{"formula": "In₂ScY₂N₅", "sg": "#71", "xc": "DFT (PBE)", "formation energy referenced to the Immm phases of Sc₃In₂N₅ and Y₃In₂N₅ [meV atom⁻¹]": 15.33}